Computed values

Task: estimate the transition-state theory on rev-vdW-DF2//r2SCAN+rVV10 (no better than guessing on published processes) result for the initial uptake of tricarbonyl(trimethylenemethane)ruthenium after the inhibitor butylphosphonic acid (100 Pa; a full layer wherever it stays) on uncovered TiN(100) compared with amorphous SiO₂ having an OH density of 4.1 nm⁻² (precursor at 10 Pa) (remark: this method missed its lab check on sticking probabilities; first steps on ideal surfaces, not a film's selectivity; one patch of a glass that a learned potential made; the reference surface relaxed to a lower form; the slab has a lower form; this approach missed its lab check on selectivity; uptake on SiO2 may be too high; uptake on TiN(100) may be too low).
Answer: log10 of the uptake rate on TiN(100) over that on SiO₂ at 150 °C -93.3, log10 of the uptake rate on TiN(100) over that on SiO₂ at 250 °C -75.6 and log10 of the uptake rate on TiN(100) over that on SiO₂ at 350 °C -63.6